DFT results

We ran GGA-PBE on GePbS4 (space group Cmmm) and found that its lowest zone-center optical phonon frequency (negative if imaginary) is -120.3 cm⁻¹. We ran GGA-PBE on AlN6Sc5 (space group P31m) and found that its lowest zone-center optical phonon frequency (negative if imaginary) is 208.6 cm⁻¹. We ran DFT-LDA on AlCdInO4 (space group R3m) (-0.75% equibiaxial strain in (0001)) and found that its me* is 0.23 m0. When GaPSe4 (space group I-4) (-2.4% equibiaxial strain in (001)) is calculated with PET-OMat-S (machine-learned potential), the mean atomic volume is 27.5 Å³/atom.